r2SCAN ΔSCF on r2SCAN+rVV10 geometries run on a-SiO₂ functionalized with OH at 4.1 groups/nm², Zr atom (in C11H24N3Zr; bonded to 3 N and 5 C, and to O of the surface) of reacted ZrCp(NMe2)3 (turned into C11H24N3Zr (with H from the slab, on O)), coverage 0.69 per nm² (remark: not checked against measurements; one small patch, and a learned potential made the glass; the surface is metastable, as it has a lower form; other products may be lower; less sure for a transition metal in a compound) finished: core-level Zr 3d5/2 binding-energy shift (relative to Zr bonded to 3 N and 5 C in gaseous ZrCp(NMe2)3) = 0.49 eV, initial-state part of the Zr 3d5/2 shift (relative to Zr bonded to 3 N and 5 C in gaseous ZrCp(NMe2)3) = 0.96 eV, final-state (screening) part of the Zr 3d5/2 shift (relative to Zr bonded to 3 N and 5 C in gaseous ZrCp(NMe2)3) = -0.47 eV
LDA on r2SCAN+rVV10 geometries run on a free-standing (001) film of 6 cation layers cut from polar orthorhombic (Pca21) Hf0.5Zr0.5O2, polar axis c, Hf and Zr in alternate planes, 1×2 cell, with 2 × (OH⁻ added on the positive face and H⁺ added on the negative face), doped with 2 Y for Hf and 1 O vacancy per 53 Å² cell, dopants in the middle layers (remark: not checked against measurements; the doped film is only metastable; includes a lasting rearrangement of the host; sensitive to the arrangement of H; its sign can depend on which middle layer the dopants took) finished: dopant-induced shift in the vacuum-level step ΔE_vac (P+ surface minus P− surface) = -0.73 eV